[DFT-PBEsol] tetragonal Zr8N5 [P-4m2], Hg at infinite dilution: enthalpy of solution of Hg substituting for Zr = 2.38 eV, solution energy of Hg on the Zr site at saturation = 3.16 eV, Hg_Zr defect relaxation volume ΔV_rel = 1.8 Å3